Computed values

Sr3Ta2O8 in R-3m
functional: DFT (PBEsol)
formation energy: -3.00 eV per atom

Rb2Li2HfSe4 in C222, orthorhombic
functional: DFT (r2SCAN)
formation energy: -1.52 eV per atom

GeSb2S2Te2 in R3m, rhombohedral
functional: vdW-DF3-opt1
formation energy: -0.22 eV per atom

CsCuI2 in P4/nmm, tetragonal
functional: MS0
formation energy: -0.91 eV per atom

AgScSnO4 in I-4, tetragonal
functional: RPA@r2SCAN
formation energy: -1.90 eV per atom

Ta4Rh4Ga2BiSb in I-4, tetragonal
functional: DFT (LDA)
remark: doubtful: it includes the strain energy of another functional's geometry
formation energy: -0.39 eV per atom

Sc3PS2 in Immm, orthorhombic
functional: MS1
formation energy: -1.87 eV per atom

SrGe2 in I41/amd, tetragonal
functional: r2SCAN+D3(BJ)
remark: doubtful: it includes the strain energy of another functional's geometry
formation energy: -0.56 eV per atom

W3Zn2CdAl6 in Fmmm, orthorhombic
functional: hybrid DFT (HSE06)
formation energy: -0.04 eV per atom

Mg2Sc6NO in Fm-3m, cubic
functional: hybrid DFT (HSE06)
formation energy: -1.09 eV per atom

Mg2LaPd2 in I4/mmm, tetragonal
functional: DFT (PBEsol)
formation energy: -0.61 eV per atom

Rb2PdClF2Br in Amm2, orthorhombic
functional: hybrid DFT (HSE06)
formation energy: -1.88 eV per atom

CaLaCuGa in F-43m
functional: DFT (LDA)
formation energy: -0.31 eV per atom

Li2CdZnSb2 in R3m, rhombohedral
functional: PET-MAD-S 1.6 (machine-learned potential)
formation energy: -0.45 eV per atom

Sc3AlC in P63/mmc, hexagonal
functional: hybrid DFT (HSE06)
formation energy: -0.61 eV per atom

Mg3Pd6Ag2Au in C2/m
functional: hybrid DFT (HSE06)
formation energy: -0.60 eV per atom

stannite Cu2HgGeS4 in I-42m, tetragonal
functional: r2SCAN+rVV10
formation energy: -0.44 eV per atom

ZrNbBi in I4/mmm
functional: r2SCAN+SOC
formation energy: -0.24 eV per atom

Al3BP3As in Pmm2, orthorhombic
functional: DFT (r2SCAN)
formation energy: -0.48 eV per atom

Ba2MgTe2F2 in P-4m2
functional: SevenNet-0 (machine-learned potential)
formation energy: -2.46 eV per atom

SrNiBr6 in R-3m, rhombohedral
functional: DFT (PBEsol)
formation energy: -1.05 eV per atom

Mg2TiO4 in C2/m, monoclinic
functional: DFT (r2SCAN)
formation energy: -3.10 eV per atom
experiment: Mg2TiO4 (Fd-3m): formation enthalpy -2165 kJ/mol (298 K)

TiTaV2Ge2 in P4mm, tetragonal
functional: hybrid DFT (HSE06)
formation energy: -0.63 eV per atom

SrAuSi in I-4m2
functional: r2SCAN+D3(BJ)
formation energy: -0.67 eV per atom

CaNiAg in Imma, orthorhombic
functional: DFT (LDA)
remark: doubtful: it includes the strain energy of another functional's geometry
formation energy: -0.13 eV per atom

YNiHgSi2 in I-4m2, tetragonal
functional: DFT (r2SCAN)
formation energy: -0.41 eV per atom

Zr2Fe2Al in Immm, orthorhombic
functional: SevenNet-l3i5 (machine-learned potential)
formation energy: -0.43 eV per atom

SiGe7 in I-42m
functional: DFT (r2SCAN)
formation energy: 0.00 eV per atom

CoCuPt8 in Cmmm, orthorhombic
functional: hybrid DFT (HSE06)
remark: doubtful
formation energy: -0.18 eV per atom

In2AsPSe8 in P1, triclinic
functional: rVV10
formation energy: -0.16 eV per atom

Ba3SrHf2S8 in C2, monoclinic
functional: DFT (PBEsol)
formation energy: -1.87 eV per atom

SrNb2O6 in C2/m, monoclinic
functional: SCAN
remark: doubtful: it includes the strain energy of another functional's geometry
formation energy: -3.03 eV per atom